Computed values

With ωB97M-V//ωB97X-D3(BJ), we obtain for the gas-phase dissociation Mo(NtBu)⁺ → Mo⁺ + NtBu (remark: not checked against measurements; unsure, as CCSD(T) disagrees) a dissociation energy at 0 K of 4.26 eV.
Calculations on anion dissociation (TiF₄(AsH₃)⁻ → TiF₃(AsH₃) + F⁻, gas phase) with ωB97M-V//ωB97X-D3(BJ) (remark: not checked against measurements) yield a dissociation energy at 0 K of 3.86 eV.
Calculations on the gas-phase dissociation In(iPr)3⁺ → In(iPr)2 + iPr⁺ with ωB97M-V//ωB97X-D3(BJ) (remark: not checked against measurements) yield a dissociation energy at 0 K of 2.50 eV.
With ωB97M-V//ωB97X-D3(BJ), we obtain for the reaction SiClI₃⁺(g, rearranged) → SiI₃⁺(g) + Cl(g) (remark: not checked against measurements) a dissociation energy at 0 K of 2.28 eV.
With ωB97M-V//ωB97X-D3(BJ), we obtain for gas-phase fragmentation of the InHCl⁻ anion to InH⁻ and atomic chlorine (remark: not checked against measurements) a dissociation energy at 0 K of 4.65 eV.
With ωB97M-V//ωB97X-D3(BJ), we obtain for loss of Cl⁺ from gas-phase MoSCl₂⁺ leaving neutral MoSCl (remark: not checked against measurements) a dissociation energy at 0 K of 8.26 eV.
With ωB97M-V//ωB97X-D3(BJ), we obtain for the gas-phase dissociation Zn(allyl)Cl⁻ → ZnCl + allyl⁻ (remark: not checked against measurements) a dissociation energy at 0 K of 2.46 eV.
Calculations on the gas-phase dissociation ZrCp(NMe2)2⁺ → ZrCp(NMe2) + NMe2⁺ with ωB97M-V//ωB97X-D3(BJ) (remark: not checked against measurements; a ground state's spin is unsure; the ion is taken intact, though it has a lower isomer) yield a dissociation energy at 0 K of 7.44 eV.
Calculations on the unimolecular decomposition Si(CF₃)F₂⁻ → CF₃ + SiF₂⁻ in vacuum with ωB97M-V//ωB97X-D3(BJ) (remark: not checked against measurements) yield a dissociation energy at 0 K of 3.92 eV.
Calculations on gas-phase fragmentation of the IrCl(OH)⁻ anion to Ir(OH)⁻ and atomic chlorine with ωB97M-V//ωB97X-D3(BJ) (remark: not checked against measurements; a ground state's spin is unsure) yield a dissociation energy at 0 K of 5.32 eV.
Calculations on the reaction SiH(OSiH₃)⁺(g) → SiH⁺(g) + SiH₃O(g) with ωB97M-V//ωB97X-D3(BJ) (remark: not checked against measurements) yield a dissociation energy at 0 K of 4.66 eV.
Calculations on loss of I⁺ from gas-phase NI₃⁺ leaving neutral NI₂ with ωB97M-V//ωB97X-D3(BJ) (remark: not checked against measurements) yield a dissociation energy at 0 K of 3.03 eV.